First-principles data

[ωB97M-V//ωB97X-D3(BJ)] gas-phase dissociative ionization e⁻ + GaMe2(CF3) → GaMe(CF3) + CH3⁺ + 2 e⁻ (remark: not checked against measurements): reaction threshold energy from thermochemistry at 0 K = 13.01 eV